Computed values

| formula | symmetry | system | method | result |
|---|---|---|---|---|
| tetragonal MgNbPt2 | P4/mmm | - | HISS | density of states within about 0.2 eV of the Fermi energy 0.248 states/eV per atom; mean Fermi velocity ⟨vF⟩ 8.368 10⁵ m/s |
| orthorhombic CdSn3O4 | Amm2 | under biaxial strain of +2% in the (001) plane | PBEsol+D3(BJ) | density of states within about 0.2 eV of the Fermi energy 0.054 states/eV per atom |
| Sc2Al3Ge | R-3m | - | r2SCAN | density of states within about 0.2 eV of the Fermi energy 0.334 states/eV per atom; unscreened plasma energy averaged over polarisation directions 3.102 eV; Drude plasma energy ħω_p along the c axis 2.938 eV; orientationally averaged ρλ figure of merit 24.43 10⁻¹⁶ Ω m²; resistivity–mean free path product in the basal plane 23.64 10⁻¹⁶ Ω m²; product of resistivity and electron mean free path along the c direction 26.18 10⁻¹⁶ Ω m² |
| tetragonal PtNi2Si3 | P4/mmm | - | r2SCAN | density of states within about 0.2 eV of the Fermi energy 0.223 states/eV per atom |
| hexagonal PdSn | P6_3/mmc | constrained to the AuSn lattice | PBEsol | density of states within about 0.2 eV of the Fermi energy 0.521 states/eV per atom; mean Fermi velocity ⟨vF⟩ 7.929 10⁵ m/s; unscreened plasma energy averaged over polarisation directions 6.863 eV; intraband plasma frequency ωp (E ∥ ab) 7.600 eV; Drude plasma energy ħω_p along the c axis 5.077 eV; orientationally averaged ρλ figure of merit 9.684 10⁻¹⁶ Ω m² |
| cubic VRuAuZn | F-43m | - | HSEsol | density of states within about 0.2 eV of the Fermi energy 0.116 states/eV per atom; spin polarization around the Fermi energy 8.58 %; largest single-site spin moment (m_max) 1.716 Bohr magnetons |
| Ga4P3As | R-3m | on the lattice of In4P3As | optB88-vdW | density of states within about 0.2 eV of the Fermi energy 0.515 states/eV per atom |
| Li2AuGe | F-43m | - | optB86b-vdW | density of states within about 0.2 eV of the Fermi energy 0.264 states/eV per atom; mean Fermi velocity ⟨vF⟩ 9.509 10⁵ m/s |